Task: estimate the PBE result for Ba2GaTaO6 [P4/mmm, no. 123] (remark: doubtful).
Answer: directionally averaged hole effective mass (harmonic mean) 1.480 m₀

Q: What does LDA give for In3GaSe2S2 [R3m, no. 160] (-1.5% biaxial strain in the (0001) plane, other dimensions held)?
A: The directionally averaged hole effective mass (harmonic mean) is 0.208 m₀.

Q: What does PBE give for chalcopyrite beryllium silicon nitride (-1.6% uniaxial strain along [001])?
A: The directionally averaged hole effective mass (harmonic mean) is 0.729 m₀.

Q: What does rSCAN give for CuAu-ordered GaAlAs2 [P-4m2] (-1.5% biaxial strain in the (001) plane)?
A: The directionally averaged hole effective mass (harmonic mean) is 0.194 m₀, the total energy per atom referenced to zero strain is 4.749 meV atom⁻¹ and the average of the two in-plane principal stresses (tension taken as positive) is -1.982 GPa.

Q: What does r2SCAN give for lutetium pyrosilicate [P21/m, no. 11] (remark: doubtful)?
A: The directionally averaged hole effective mass (harmonic mean) is 2.109 m₀.

Task: estimate the revPBE+D3(BJ) result for ordered GaP0.75As0.25 [Cm, no. 8].
Answer: directionally averaged hole effective mass (harmonic mean) 0.177 m₀

Task: estimate the AM05 result for Ca3P2 [P-3m1] (+2% uniaxial strain along [11-20]).
Answer: directionally averaged hole effective mass (harmonic mean) 0.372 m₀

Q: What does r2SCAN+D3(BJ)-ATM give for Cs4BiTaCl12 [R-3m, no. 166] (-1% biaxial strain in the (0001) plane)?
A: The directionally averaged hole effective mass (harmonic mean) is 2.546 m₀, the total energy per atom referenced to zero strain is 0.491 meV atom⁻¹ and the average of the two in-plane principal stresses (tension taken as positive) is -0.251 GPa.

Task: estimate the LDA result for Zn5S3Se2 [Cm] (+2% uniaxial strain along [001]).
Answer: directionally averaged hole effective mass (harmonic mean) 0.274 m₀

Q: What does GFN1-xTB (tight binding) give for SnSi11 [Cm, no. 8] (-2.25% uniaxial strain along [001], other dimensions held)?
A: The directionally averaged hole effective mass (harmonic mean) is 0.267 m₀, the total energy per atom referenced to zero strain is 5.577 meV atom⁻¹ and the uniaxial stress σ (positive in tension) is -3.571 GPa.

Task: estimate the PBEsol result for Pb2TiSnO6 [Pmm2, no. 25] (at 8 GPa).
Answer: directionally averaged hole effective mass (harmonic mean) 0.508 m₀

Task: estimate the PBE result for LiFeSnO4 [I-4m2, no. 119] (remark: doubtful).
Answer: directionally averaged hole effective mass (harmonic mean) 1.684 m₀